DFT results

Co1 Ge1 Mn1 (No. 194), nickel dopant on a germanium site, substitution level 1/12 by GGA-PBEsol → lattice parameter a 4.019 angstrom, c 4.987 angstrom, average distance from the dopant site to its 11 nearest neighbors 2.502 angstrom, change in cell volume per atom -0.840 %
zincblende zinc sulfide, nitrogen dopant on a sulfur site, substitution level 1/16 by r²SCAN → lattice parameter a 5.331 angstrom, average distance from the dopant site to its 4 nearest neighbors 1.958 angstrom, change in cell volume per atom -2.882 %
Y2AuZn (P4/mmm) by r²SCAN → lattice parameter a 3.591 angstrom, c 7.057 angstrom
Cr1 O4 W1 (No. 65), bismuth dopant on a tungsten site, substitution level 1/4 by r²SCAN (remark: not the ground state) → lattice parameter a 6.524 angstrom, lattice parameter b 6.585 angstrom, c 3.115 angstrom, average distance from the dopant site to its 6 nearest neighbors 2.240 angstrom, change in cell volume per atom 6.130 %